Computed values

## LaAuAsF (No. 129)
r2SCAN results
states at Fermi level with spin-orbit coupling: 0.007 per eV per atom

## Pt<sub>12</sub>In<sub>3</sub>Bi (No. 123)
r2SCAN results
reflectance (450 nm): 61 %
reflectance (550 nm): 61 %
reflectance (633 nm): 64 %
reflectance (650 nm): 65 %

## Y3In2Te6 (C2/m)
r²SCAN+rVV10 results
electrons per atom (filled shells, Te 5p): 4.5
band centre from the Fermi level (filled shells, Te 5p): -2.39 eV

## KSbClF<sub>3</sub> (No. 61)
r2SCAN results
electron mass (along b): 3.1 m_e
electron mass (along a): 4.3 m_e
electron mass (along c): 5.2 m_e

## MgIrB4 (Pbam)
r2SCAN results
resistivity times mean free path along worst axis: 49.8 ×10⁻¹⁶ Ω m²

## Sm<sub>2</sub>CdGe<sub>2</sub> (No. 127)
r2SCAN results
remark: metallic, and in good metals electrons carry most of the heat
bulk over shear modulus: 1.59
longitudinal sound speed: 4.24 km/s
transverse sound speed: 2.48 km/s
mean sound speed: 2.75 km/s
Debye temperature: 286 K
minimum lattice thermal conductivity: 0.62 W/(m K)

## Ca<sub>3</sub>Au<sub>4</sub>Ga<sub>4</sub> (No. 71)
r2SCAN results
resistivity times mean free path along worst axis: 26.1 ×10⁻¹⁶ Ω m²

## K2ThBr2Cl4 (I4/mmm)
r²SCAN + spin-orbit coupling results
valence spin splitting: 0.00 meV
valence spin splitting coefficient α: 0.00 eV Å
conduction spin splitting: 0.00 meV
conduction spin splitting coefficient α: 0.00 eV Å

## FrScO<sub>2</sub> (No. 33)
HSE06 results
calculated band gap: 4.6 eV

## PtPuBr<sub>6</sub> (No. 12)
r²SCAN+rVV10 results
mean electron mass: 5.00 electron masses

## V<sub>2</sub>Ni<sub>5</sub>Pt<sub>5</sub> (No. 12)
r2SCAN results
bulk modulus: 223 GPa

## MgPtAl5 (P4/mmm)
r2SCAN results
nearest neighbours (Pt–Al): 2.54 Å
nearest neighbours (Al–Al): 2.85 Å
nearest neighbours (Mg–Al): 2.89 Å

## Ca<sub>4</sub>Mg<sub>3</sub> (No. 191)
r2SCAN results
mean Bader basin volume (Ca): 27.5 Å³
mean Bader basin volume (Mg): 41.7 Å³

## C<sub>12</sub>H<sub>8</sub>Cl<sub>6</sub>O<sub>2</sub> (No. 2)
r²SCAN+rVV10 results
volume: 13 Å³ per atom

## BaSrPd<sub>4</sub>Sn<sub>2</sub> (No. 187)
r2SCAN results
interband ε2 (3 eV): 5.4
interband ε2 (5 eV): 5.5

## MgNi3B (Pm-3m)
r2SCAN results
plasma frequency: 3.94 eV
rms Fermi velocity: 3.23 ×10⁵ m/s
resistivity times mean free path: 12.3 ×10⁻¹⁶ Ω m²
spin polarisation of current: 45 %

## CrCo<sub>3</sub>Ni<sub>4</sub> (No. 139)
r2SCAN results
colour CIELAB (L*): 85
colour CIELAB (a*): 1
colour CIELAB (b*): 2
colour CIELAB (C*): 2

## YSc3Ir4 (P4/mmm)
r2SCAN results
mean Bader basin volume (Y): 12.8 Å³
mean Bader basin volume (Sc): 9.7 Å³
mean Bader basin volume (Ir): 24.4 Å³

## LaPdGeP (P4/nmm)
r2SCAN results
bulk modulus: 86 GPa

## GdNiAl<sub>2</sub> (No. 63)
r2SCAN results
states at the Fermi level per eV per atom of its element (Gd 5d): 0.64
states at the Fermi level per eV per atom of its element (Gd 4f): 0.030
states at the Fermi level per eV per atom of its element (Ni 3d): 0.26
states at the Fermi level per eV per atom of its element (Al 3p): 0.34

## Hg<sub>3</sub>SeS<sub>2</sub> (No. 9)
GW (G0W0 from HSE06) results
calculated band gap: 0.2 eV

## Ba<sub>5</sub>SrMg<sub>4</sub> (No. 123)
r2SCAN results
elastic constant (C11): 23.2 GPa
elastic constant (C12): 9.2 GPa
elastic constant (C13): 10.5 GPa
elastic constant (C33): 21.2 GPa
elastic constant (C44): 13.7 GPa
elastic constant (C66): 13.9 GPa

## ZrMn<sub>3</sub>Rh<sub>4</sub> (No. 229)
r2SCAN results
absorption of a small sphere in water (400 to 700 nm): 14 μm²/μm³
absorption of a small sphere in water (700 to 1350 nm): 4.6 μm²/μm³

## C<sub>14</sub>H<sub>9</sub>MnO<sub>7</sub> (No. 2)
r²SCAN+rVV10 results
electrons per atom (filled shells, O 2p): 4.4
band centre from the valence band top (filled shells, O 2p): -5.28 eV